DFT results

At the GGA-PBEsol level, Mg3CdO4 [P3m1] shows an E_f of -2.26 eV per atom.
According to PET-OMat-S (machine-learned potential), monoclinic ordered NiAl1.5In1.5 [P2/m, no. 10] has an E_f of 0.03 eV per atom.
At the SevenNet-l3i5 (machine-learned potential) level, LiAgTa2O6 [R32] shows an E_f of -2.32 eV per atom.
At the AM05 level, rhombohedral BiW6Hf6Sb3 [R3, no. 146] (remark: doubtful: it includes the strain energy of another functional's geometry) shows an E_f of 0.09 eV per atom.